{"compound": "Ba₂Fe₆O₁₁", "space_group": "Pnnm, no. 58", "system": "Nᵢ center", "method": "r2SCAN+U", "change in total magnetic moment of the cell on adding one N atom [Bohr magnetons]": 1}
{"compound": "HfTaC₂", "space_group": "R3̄m, no. 166", "system": "Nᵢ center", "method": "r2SCAN", "change in total magnetic moment of the cell on adding one N atom [Bohr magnetons]": 0.00}